Computed values

* Hf3ZrTi2Au3Cu3 (Cmm2): HSE theoretical E_gap 0.00 eV